First-principles data

## chalcopyrite AgAlTe₂, (110) in-plane biaxial strain of -1.6%
r2SCAN meta-GGA results
strain perpendicular to the (110) plane: 1.512 %

## Cd2SSe (P-4m2), +1.5% biaxial strain in the (110) plane
r2SCAN meta-GGA results
strain perpendicular to the (110) plane: -2.262 %

## tetragonal Nb₂VMn₃ (P4/mmm), (110) in-plane biaxial strain of +2%
r2SCAN meta-GGA results
strain perpendicular to the (110) plane: -1.799 %

## Rb2AsOF5 (I4mm), -0.5% biaxial strain in the (110) plane
r2SCAN meta-GGA results
strain perpendicular to the (110) plane: 0.508 %

## Zn2SSe (I-42d), -0.5% biaxial strain in the (110) plane
HSE06 hybrid DFT results
strain perpendicular to the (110) plane: 0.372 %

## MgS (P42/mnm), +2% biaxial strain in the (110) plane
r2SCAN meta-GGA results
strain perpendicular to the (110) plane: -1.964 %

## MoSi2-type Cr₂Al, (110) in-plane biaxial strain of +0.8%
r2SCAN meta-GGA results
strain perpendicular to the (110) plane: -0.490 %

## tetragonal GaB₂N₂P (I4̄m2), (110) in-plane biaxial strain of -0.5%
r2SCAN meta-GGA results
strain perpendicular to the (110) plane: 0.343 %

## tetragonal Cs₂GeCl₅I (I4mm), (110) in-plane biaxial strain of -0.75%
r2SCAN meta-GGA results
strain perpendicular to the (110) plane: 0.639 %

## tetragonal NiGe (P4/nmm), (110) in-plane biaxial strain of -3%
r2SCAN meta-GGA results
strain perpendicular to the (110) plane: 1.937 %

## chalcopyrite ZnGeAs₂, (110) in-plane biaxial strain of +1.2%
r2SCAN meta-GGA results
strain perpendicular to the (110) plane: -0.615 %

## tetragonal IrIn₆ (P4/mmm), (110) in-plane biaxial strain of +3%
r2SCAN meta-GGA results
strain perpendicular to the (110) plane: -3.177 %

## tetragonal GaAl₂As₃ (I4̄m2), (110) in-plane biaxial strain of -2.4%
r2SCAN meta-GGA results
strain perpendicular to the (110) plane: 2.167 %

## tetragonal TaNi₆Sn (P4/mmm), (110) in-plane biaxial strain of -1%
r2SCAN meta-GGA results
strain perpendicular to the (110) plane: 0.798 %

## tetragonal RhSn₂ (I4/mcm), (110) in-plane biaxial strain of +2%
r2SCAN meta-GGA results
strain perpendicular to the (110) plane: -1.593 %

## rutile GeO₂ (P4₂/mnm), (110) in-plane biaxial strain of +2%
r2SCAN meta-GGA results
strain perpendicular to the (110) plane: -0.648 %